Mg1 Se2 Sn1 (space group P4mm), at 4 GPa; rev-vdW-DF2 (remark: doubtful); density of states within about 0.4 eV of the Fermi energy 0.180 states/eV per atom